Computed values

According to HSE06, rhombohedral Ba2CoGe (space group No. 160) has a calculated electronic band gap of 0.00 eV. At the PBEsol level, orthorhombic ScInN2 (space group No. 25) (superlattice, 3/3 stacking) (remark: doubtful) shows an average high-frequency dielectric constant of 7.270 and a static refractive index n(0) averaged over directions of 2.696. At the PET-OMAD-S (machine-learned potential) level, tetragonal CsRbMg2Sb2 (space group No. 99) shows a bulk modulus B0 of 20 GPa. According to HSE06, HfCu (space group P4/nmm) has a N(E) within ~0.4 eV of EF of 0.433 states/eV per atom. At the HSE06+BSE level, orthorhombic Mg2SiGeO6 (space group No. 38) (superlattice, 2/2 stacking) shows a n(589 nm) with excitonic effects of 1.906. According to HSE06, cubic ScNi4Au (space group No. 216) (remark: doubtful: it includes the strain energy of another functional's geometry) has an E_f of -0.34 eV per atom. At the LDA level, cubic HfAuIn (space group No. 216) shows an E_f of -0.43 eV per atom. At the revTPSS level, Ti10VCr (space group P-62m) (1 + 1 superlattice) shows a magnetization M of 0.26 μB/atom. At the PET-OMat-S (machine-learned potential) level, Co4Rh (space group I4/m) shows a Hill shear modulus of 83.18 GPa, a Hill-averaged Young's modulus of 208.8 GPa, a second-order elastic constant C11 of 232.6 GPa, a second-order elastic constant C12 of 82.18 GPa, a second-order elastic constant C13 of 112.7 GPa and a second-order elastic constant C33 of 199.4 GPa. At the r²SCAN level, inverse Heusler Mn2CoGe (space group F-43m) (remark: doubtful: the run may have ended in a false, metastable or unconverged electronic or spin state) shows a N(E) within ~0.4 eV of EF of 0.574 states/eV per atom and a highest spin moment of any atom of 3.797 μ_B. At the PBEsol level, orthorhombic SiGe3C (space group No. 44) shows an average volume per atom of 17.3 A^3/atom. According to r²SCAN, orthorhombic Pd4Ag2ZnHg (space group No. 47) (superlattice, 3/3 stacking) has a mass density of 11.84 g/cm³, a mean NN distance of 2.674 Å, a unit cell dimension a of 4.277 Å, a cell parameter along the b axis of 6.981 Å, a c-axis length of 12.79 Å and an avg. distance from Zn to its 8 NNs of 2.628 Å.